DFT results

IrNi5 (Cm, monoclinic) | PET-OMat-S (machine-learned potential) (remark: without LO-TO splitting) | top optical phonon 279 cm⁻¹
(010) V7Ru5 surface (Cmmm, orthorhombic), 6.3 Å film | DFT-PBEsol | theoretical band gap 0.0 eV